InGaSbBi in I212121, #24 by MACE-MPA-0 (machine-learned potential) => V/N 34.3 Å^3/atom
ScAg3Zn8 in P3m1, #156 by PET-OMat-S (machine-learned potential) => V/N 16.1 Å^3/atom
MgHg4Se4Te in I-4m2, #119 by r²SCAN => V/N 30.1 Å^3/atom
BaRh2GaAs in I4mm by SevenNet-0 (machine-learned potential) => V/N 21.5 Å^3/atom
CsRb2Au3SbAs in Cm by PET-MAD-S 1.6 (machine-learned potential) => V/N 32.8 Å^3/atom
TaNb3Ru4 in I4/mmm, #139 by MACE-MPA-0 (machine-learned potential) => V/N 16.0 Å^3/atom
Cd2Hg2ZnS5 in I-4m2, #119 by HSE06 => V/N 24.5 Å^3/atom
Ti2PtS4Se2 in Cm, #8 by r²SCAN+D3(BJ) => V/N 20.0 Å^3/atom